a-In–Ga–Zn–O with cation ratio In:Ga:Zn = 4:1:1, In atom (bonded to 5 O; 3.11 Å from the defect) at an O vacancy (charge 0; the missing O was bonded to 3 In; nearest metals In at 1.7 Å, In at 2.1 Å, In at 2.5 Å, In at 3.1 Å and In at 3.1 Å) by r²SCAN (remark: such values missed their lab check, which had only other elements; a learned potential made the glass; it may ionize in a larger cell) → C_Q(¹¹⁵In) 301 MHz, η (EFG) 0.60
a-In–Ga–Zn–O with cation ratio In:Ga:Zn = 2:1:3, In atom (with a share of the trapped electrons; neighbours O at 2.05, 2.15, 2.39 and 2.60 Å; nearest metal Zn at 2.55 Å; 3.89 Å from the defect) at an O vacancy holding one H (charge -1; as H on metal; the missing O was bonded to 3 In and 1 Zn; nearest metals In at 2.0 Å, Zn at 2.4 Å, In at 2.4 Å, In at 2.5 Å and Zn at 2.9 Å) by HSE06 on r²SCAN geometries (remark: such values missed their lab check, which had only other elements; a learned potential made the glass; metals trap two of the electrons, and in HSE06 such forms are almost never as stable as charge +1; includes a lasting rearrangement of the glass; the sign means little, as η is near 1) → C_Q(¹¹⁵In) -447 MHz, η (EFG) 0.94